Computed values

Q: What does r2SCAN+rVV10 give for Bi2MgF12 (P-1)?
A: The one-dimensional rms displacement of Bi atoms at 298 K is 0.099 Å, the one-dimensional rms displacement of Mg atoms at 298 K is 0.105 Å and the one-dimensional rms displacement of F atoms at 298 K is 0.133 Å.

Q: What does r2SCAN give for Cs3(B12H12)Br (R-3m)?
A: The one-dimensional rms displacement of Cs atoms at 298 K is 0.172 Å, the one-dimensional rms displacement of B atoms at 298 K is 0.139 Å, the one-dimensional rms displacement of H atoms at 298 K is 0.197 Å and the one-dimensional rms displacement of Br atoms at 298 K is 0.162 Å.

Q: What does r2SCAN give for In3(PO4)2 (I-43d)?
A: The one-dimensional rms displacement of In atoms at 298 K is 0.144 Å, the one-dimensional rms displacement of P atoms at 298 K is 0.086 Å and the one-dimensional rms displacement of O atoms at 298 K is 0.122 Å.

Q: What does r2SCAN give for L12 Pd3Sn (Pm-3m)?
A: The one-dimensional rms displacement of Pd atoms at 298 K is 0.085 Å and the one-dimensional rms displacement of Sn atoms at 298 K is 0.079 Å.

Q: What does r2SCAN give for chalcopyrite BeSiN2?
A: The one-dimensional rms displacement of Be atoms at 298 K is 0.064 Å, the one-dimensional rms displacement of Si atoms at 298 K is 0.047 Å and the one-dimensional rms displacement of N atoms at 298 K is 0.053 Å.

Task: estimate the r2SCAN result for Ca2MgSbO6 (P2_1/c).
Answer: one-dimensional rms displacement of Ca atoms at 298 K 0.090 Å, one-dimensional rms displacement of Mg atoms at 298 K 0.077 Å, one-dimensional rms displacement of Sb atoms at 298 K 0.067 Å and one-dimensional rms displacement of O atoms at 298 K 0.092 Å

Q: What does r2SCAN+rVV10 give for Ba4BiSbO (I4mm)?
A: The one-dimensional rms displacement of Ba atoms at 298 K is 0.119 Å, the one-dimensional rms displacement of Bi atoms at 298 K is 0.113 Å, the one-dimensional rms displacement of Sb atoms at 298 K is 0.107 Å and the one-dimensional rms displacement of O atoms at 298 K is 0.117 Å.

Q: What does r2SCAN give for Mo2C (Pnnm)?
A: The one-dimensional rms displacement of Mo atoms at 298 K is 0.055 Å and the one-dimensional rms displacement of C atoms at 298 K is 0.063 Å.